Calculated properties

At the r2SCAN + a Boltzmann size-effect model level, CaCu2Ge2 (I4/mmm) ((101) top surface, current in that plane and perpendicular to [010], single crystal with fully diffuse surfaces) (remark: not checked against measurements; its bulk resistivity comes from a calculation that missed its lab check) shows a resistivity at 295 K for a film thickness of 5 nm of 16.8 μΩ cm, a resistivity at 295 K for a film thickness of 10 nm of 12.4 μΩ cm and a resistivity at 295 K for a film thickness of 20 nm of 10.1 μΩ cm.
According to r2SCAN + a Boltzmann size-effect model, B31 nickel monosilicide (monocrystalline with (001) top facet, current flow along [010], zero surface specularity) (remark: not checked against measurements; its bulk resistivity comes from a calculation that missed its lab check) has a resistivity at 295 K for a film thickness of 5 nm of 20.1 μΩ cm, a resistivity at 295 K for a film thickness of 10 nm of 15.0 μΩ cm and a resistivity at 295 K for a film thickness of 20 nm of 12.1 μΩ cm.
According to r2SCAN + a Boltzmann size-effect model, Ni2Ga3 (P-3m1) (monocrystalline with (0001) top facet, current flow along [11-20], zero surface specularity) (remark: not checked against measurements; its bulk resistivity comes from a calculation that missed its lab check) has a resistivity at 295 K for a film thickness of 5 nm of 15.5 μΩ cm, a resistivity at 295 K for a film thickness of 10 nm of 10.9 μΩ cm and a resistivity at 295 K for a film thickness of 20 nm of 8.41 μΩ cm.
At the r2SCAN with spin–orbit coupling + a Boltzmann size-effect model level, LaPt (Cmcm) (Fuchs–Sondheimer p = 0, no grain-boundary scattering, averaged over orientations) (remark: not checked against measurements; its bulk resistivity comes from a calculation that missed its lab check) shows a resistivity at 295 K for a film thickness of 5 nm of 38.0 μΩ cm, a resistivity at 295 K for a film thickness of 10 nm of 30.6 μΩ cm, a resistivity at 295 K for a film thickness of 20 nm of 26.9 μΩ cm and a resistivity at 295 K for a film thickness of 50 nm of 24.8 μΩ cm.
At the r2SCAN + a Boltzmann size-effect model level, CrB-type CaSi (Cmcm) ((101) top surface, current along [10-1], single crystal with fully diffuse surfaces) (remark: not checked against measurements; its bulk resistivity comes from a calculation that missed its lab check) shows a resistivity at 295 K for a film thickness of 5 nm of 66.3 μΩ cm, a resistivity at 295 K for a film thickness of 10 nm of 50.0 μΩ cm and a resistivity at 295 K for a film thickness of 20 nm of 41.2 μΩ cm.
At the RPBE + a Boltzmann size-effect model level, Ni2ZrAl (Fm-3m) ((110) top surface, current along [1-10], single crystal with fully diffuse surfaces) (remark: not checked against measurements; its bulk resistivity comes from a calculation that missed its lab check; the lattice has imaginary phonons at 295 K in one or more functionals) shows a resistivity at 295 K for a film thickness of 5 nm of 75.4 μΩ cm, a resistivity at 295 K for a film thickness of 10 nm of 66.7 μΩ cm and a resistivity at 295 K for a film thickness of 20 nm of 62.8 μΩ cm.
According to r2SCAN with spin–orbit coupling + a Boltzmann size-effect model, ditantalum silicide (I4/mcm) (Fuchs–Sondheimer p = 0, no grain-boundary scattering, averaged over orientations) (remark: not checked against measurements; its bulk resistivity comes from a calculation that missed its lab check) has a resistivity at 295 K for a film thickness of 5 nm of 63.9 μΩ cm, a resistivity at 295 K for a film thickness of 10 nm of 51.8 μΩ cm, a resistivity at 295 K for a film thickness of 20 nm of 45.6 μΩ cm and a resistivity at 295 K for a film thickness of 50 nm of 42.0 μΩ cm.
At the r2SCAN + a Boltzmann size-effect model level, ScNi2Si2 (I4/mmm) (monocrystalline with (100) top facet, current flow along [010], zero surface specularity) (remark: not checked against measurements; its bulk resistivity comes from a calculation that missed its lab check) shows a resistivity at 295 K for a film thickness of 5 nm of 33.5 μΩ cm, a resistivity at 295 K for a film thickness of 10 nm of 26.9 μΩ cm and a resistivity at 295 K for a film thickness of 20 nm of 23.6 μΩ cm.
According to r2SCAN + a Boltzmann size-effect model, Ca2Pd3Ge (R-3m) (monocrystalline with (10-11) top facet, current flow along [01-1-1], zero surface specularity) (remark: not checked against measurements; its bulk resistivity comes from a calculation that missed its lab check) has a resistivity at 295 K for a film thickness of 5 nm of 26.0 μΩ cm, a resistivity at 295 K for a film thickness of 10 nm of 19.5 μΩ cm and a resistivity at 295 K for a film thickness of 20 nm of 15.9 μΩ cm.
According to r2SCAN + a Boltzmann size-effect model, CaCu4In (F-43m) ((110) top surface, current along [1-10], single crystal with fully diffuse surfaces) (remark: not checked against measurements; its bulk resistivity comes from a calculation that missed its lab check) has a resistivity at 295 K for a film thickness of 5 nm of 30.7 μΩ cm, a resistivity at 295 K for a film thickness of 10 nm of 22.1 μΩ cm and a resistivity at 295 K for a film thickness of 20 nm of 17.9 μΩ cm.
At the r2SCAN + a Boltzmann size-effect model level, hexagonal close-packed elemental lead (single-crystalline, (0001) top surface, in-plane current with I ⟂ [11-20], specularity parameter p = 0 at all surfaces) (remark: the phonons aren't converged; the lattice has imaginary phonons at 295 K in one or more functionals) shows a resistivity at 295 K for a film thickness of 5 nm of 35.9 μΩ cm, a resistivity at 295 K for a film thickness of 10 nm of 31.6 μΩ cm and a resistivity at 295 K for a film thickness of 20 nm of 29.5 μΩ cm.
At the r2SCAN + a Boltzmann size-effect model level, CaPt5 (P6/mmm) (single-crystalline, (0001) top surface, in-plane current with I ⟂ [11-20], specularity parameter p = 0 at all surfaces) (remark: not checked against measurements; its bulk resistivity comes from a calculation that missed its lab check) shows a resistivity at 295 K for a film thickness of 5 nm of 29.2 μΩ cm, a resistivity at 295 K for a film thickness of 10 nm of 25.0 μΩ cm and a resistivity at 295 K for a film thickness of 20 nm of 22.7 μΩ cm.
At the r2SCAN + a Boltzmann size-effect model level, delta-AuSn (P63/mmc) ((11-20) top surface, current in that plane and perpendicular to [0001], single crystal with fully diffuse surfaces) (remark: not checked against measurements; its bulk resistivity comes from a calculation that missed its lab check) shows a resistivity at 295 K for a film thickness of 5 nm of 21.8 μΩ cm, a resistivity at 295 K for a film thickness of 10 nm of 16.4 μΩ cm and a resistivity at 295 K for a film thickness of 20 nm of 13.5 μΩ cm.
At the r2SCAN + a Boltzmann size-effect model level, CuAuSn (I4/mmm) (monocrystalline with (111) top facet, current flow along [1-10], zero surface specularity) (remark: not checked against measurements; its bulk resistivity comes from a calculation that missed its lab check) shows a resistivity at 295 K for a film thickness of 5 nm of 17.2 μΩ cm, a resistivity at 295 K for a film thickness of 10 nm of 13.1 μΩ cm and a resistivity at 295 K for a film thickness of 20 nm of 11.0 μΩ cm.
According to r2SCAN + a Boltzmann size-effect model, scandium digermanide (Cmcm) (monocrystalline with (111) top facet, current flow along [10-1], zero surface specularity) (remark: not checked against measurements; its bulk resistivity comes from a calculation that missed its lab check) has a resistivity at 295 K for a film thickness of 5 nm of 25.3 μΩ cm, a resistivity at 295 K for a film thickness of 10 nm of 20.8 μΩ cm and a resistivity at 295 K for a film thickness of 20 nm of 18.5 μΩ cm.
According to r2SCAN with spin–orbit coupling + a Boltzmann size-effect model, hcp Re (P63/mmc) (averaged over orientations, single crystal with fully diffuse surfaces) (remark: the lattice has imaginary phonons at 295 K in one or more functionals) has a resistivity at 295 K for a film thickness of 5 nm of 24.0 μΩ cm, a resistivity at 295 K for a film thickness of 10 nm of 19.9 μΩ cm, a resistivity at 295 K for a film thickness of 20 nm of 17.8 μΩ cm and a resistivity at 295 K for a film thickness of 50 nm of 16.6 μΩ cm.